Formula; Space group; System; Theory; Remark; Result
monoclinic Rb3BAs2; C2/c, no. 15; calculated at 300 K; r2SCAN+rVV10; -; "lattice thermal conductivity κ_L of an individual 100 nm crystallite along the a axis 0.57 W/mK; grain-interior phonon thermal conductivity parallel to b at 100 nm grain size 0.43 W/mK; intragrain lattice thermal conductivity along c for a grain size of 100 nm 0.58 W/mK"
rhombohedral Cd2P2Se6; R-3, no. 148; -; r2SCAN+rVV10; -; "average phonon frequency of the Cd atoms 84 cm-1; average phonon frequency of the P atoms 374 cm-1; average phonon frequency of the Se atoms 139 cm-1"
orthorhombic SrCaMgAsP; Cmc2_1, no. 36; -; HSE06+SOC; -; 900 K intrinsic carrier concentration 1.1e+15 per cm³
triclinic Ni2P2Se3S3; P1, no. 1; -; r2SCAN+rVV10; -; "average on-site IFC (Ni) 90 N/m; average on-site IFC (P) 334 N/m; average on-site IFC (Se) 136 N/m; average on-site IFC (S) 150 N/m"
α-Pb3V2O8; C2, no. 5; -; r²SCAN; -; "C11 81.4 GPa; C12 20.9 GPa; C13 20.7 GPa; C22 52.1 GPa; C23 24.0 GPa; C33 88.8 GPa"
monoclinic Al(SO4)F; C2/c, no. 15; -; r²SCAN; without LO-TO splitting; highest optical phonon frequency at Γ 1235 cm-1
rhombohedral SrNi2(AsO4)2; R-3, no. 148; -; r2SCAN+U; without LO-TO splitting; highest optical phonon frequency at Γ 911 cm-1
monoclinic VSbF2; C2/m, no. 12; -; r2SCAN+U+rVV10; has imaginary modes; wavenumber of the most imaginary phonon mode -77 cm-1
rhombohedral Ba3CaPdO6; R-3c, no. 167; holes; HSE06+SOC; -; "thermoelectric power (TEP) at 900 K with doping of 1e+18 per cubic centimetre 788 uV/K; thermoelectric power (TEP) at 900 K with doping of 1e+19 per cubic centimetre 589 uV/K; thermoelectric power (TEP) at 900 K with doping of 1e+20 per cubic centimetre 392 uV/K; thermoelectric power (TEP) at 900 K with doping of 1e+21 per cubic centimetre 204 uV/K"
rhombohedral HfNi3; R-3m, no. 166; holes; HSE06+SOC; -; "thermoelectric power (TEP) at 600 K with doping of 1e+18 per cubic centimetre -5 uV/K; thermoelectric power (TEP) at 600 K with doping of 1e+19 per cubic centimetre -5 uV/K; thermoelectric power (TEP) at 600 K with doping of 1e+20 per cubic centimetre -5 uV/K; thermoelectric power (TEP) at 600 K with doping of 1e+21 per cubic centimetre 9 uV/K"
LiNb3O8; C2/c; electrons; r2SCAN+SOC; -; "max. power factor/τ (T = 300 K) 11 ×10¹⁰ W/(m K² s); max. power factor/τ (T = 600 K) 21 ×10¹⁰ W/(m K² s); max. power factor/τ (T = 900 K) 25 ×10¹⁰ W/(m K² s)"
FeIn2O4; I41/amd; -; r2SCAN+U; -; "phonon cutoff frequency 596 cm-1; DOS-weighted average phonon frequency ω_av 314 cm-1; Θ_D from the first moment of the phonon DOS 602 K; maximum phonon gap 10 cm-1; zero-point energy 58.4 meV atom⁻¹; isochoric specific heat capacity (298 K) 0.403 J/g·K"
monoclinic Sr2(CN2)Cl2; C2/m, no. 12; -; r²SCAN; -; "rms vibrational amplitude of strontium along a single axis at T = 0 K 0.044 angstrom; rms vibrational amplitude of carbon along a single axis at T = 0 K 0.059 angstrom; rms vibrational amplitude of nitrogen along a single axis at T = 0 K 0.064 angstrom; rms vibrational amplitude of chlorine along a single axis at T = 0 K 0.060 angstrom"
rhombohedral GaMoF6; R-3, no. 148; calculated at 300 K; r2SCAN+U; -; "cutoff frequency for 50% of the phonon heat transport 63 cm-1; cutoff frequency for 90% of the phonon heat transport 157 cm-1"
trigonal AgMoTeO6; P-31c, no. 163; -; r2SCAN and HSE06; -; highest polar longitudinal optical phonon frequency 680 cm-1
orthorhombic Sr2SiO4; Fddd, no. 70; electrons; r2SCAN+SOC; -; "max. power factor/τ (T = 300 K) 2.8 ×10¹⁰ W/(m K² s); max. power factor/τ (T = 600 K) 7.6 ×10¹⁰ W/(m K² s); max. power factor/τ (T = 900 K) 14 ×10¹⁰ W/(m K² s)"